NaGaOSe (R3m) was studied in r²SCAN, where its ΔE_f equals -1.54 eV per atom.
monoclinic NaNbOCl4 (C2, No. 5) was studied in r²SCAN+rVV10, where its ΔE_f equals -2.01 eV per atom.
Within r²SCAN, Na2SnI4 (P-1) is found to have a ΔE_f of -1.06 eV per atom.
CaLaIrI (P-3m1) was studied in r²SCAN+rVV10, where its ΔE_f equals -0.98 eV per atom.